Computed values

formula  case  functional  remark  result
β-Si₃N₄(0001) with a NH₂ coverage of 6.0 nm⁻² and a NH coverage of 6.0 nm⁻²  etch step (*N)2(*NH)Si(NH2) + HBr(g) → (*N)2(*NH)SiBr + NH3(g) (HBr replacing NH2), surface unit cell of 1.50 nm²  transition-state theory on HSE06-D3(BJ)//r²SCAN+rVV10  r2SCAN+rVV10 missed its lab check on barriers; a higher saddle may lie on the way; the saddle covers only a later part of the step  log10 of the kinetic constant in s⁻¹ for the adsorbed molecule passing over the barrier at 25 °C -20.9; log10 of the kinetic constant in s⁻¹ for the adsorbed molecule passing over the barrier at 250 °C -6.3; log10 of the kinetic constant in s⁻¹ for the adsorbed molecule passing over the barrier at 600 °C 1.6
otherwise unpassivated Ge(001)-(2×1)  reaction GaCH3* → Ga* + CH3* (decomposition of an adsorbed fragment; the group's CH3 moves to a surface Ge atom that is three or more bonds from its site) bridging neighbouring atoms of two dimers in one row (Ge and Ge), surface cell area 2.56 nm²  transition-state theory on r²SCAN+rVV10  this method missed its lab check on barriers  decadic logarithm of the kinetic constant for passing over the barrier, k in s⁻¹, at 300 °C 6.1; decadic logarithm of the kinetic constant for passing over the barrier, k in s⁻¹, at 400 °C 7.1; decadic logarithm of the kinetic constant for passing over the barrier, k in s⁻¹, at 500 °C 7.8
alpha-cristobalite SiO₂ (101) surface, single silanol coverage 4.9 /nm²  reaction O-Ta(NMe2)4* + O3 → O-Ta(NMe2)3(NMeCH2-OOOH)* (oxidant's insertion; following O-H* + Ta(NMe2)5 → O-Ta(NMe2)4* + HNMe2; the grafted Ta is bonded to one O of the surface), surface cell area 1.63 nm²  transition-state theory on rev-vdW-DF2//r²SCAN+rVV10  not checked against measurements; a higher saddle may lie on the way; a spin crossing wasn't calculated; an electron probably moves on adsorption; its electronic state is in doubt; one determinant describes ozone poorly; the surface has already gained unpaired spins; this method's largest rise lies between other states  log10[k(100 °C)/s⁻¹], starting from the adsorbed state 7.5; log10[k(200 °C)/s⁻¹], starting from the adsorbed state 8.4; log10[k(300 °C)/s⁻¹], starting from the adsorbed state 9.0; log10[k(400 °C)/s⁻¹], starting from the adsorbed state 9.4
Si(110) with a full layer of F, one on each top Si atom  etch step (*Si)SiF3 + Cl(g) → *Si• + SiClF3(g) (Cl• breaking the last Si-Si back bond; once the site has reacted with 2 F2), surface unit cell of 1.25 nm²  transition-state theory on rev-vdW-DF2//r²SCAN+rVV10  r2SCAN+rVV10 missed its lab check on barriers; a barrierless path may exist; semilocal DFT tends to lower or remove radicals' barriers  log10 of the kinetic constant in s⁻¹ for the adsorbed molecule passing over the barrier at 25 °C 10.2; log10 of the kinetic constant in s⁻¹ for the adsorbed molecule passing over the barrier at 250 °C 11.1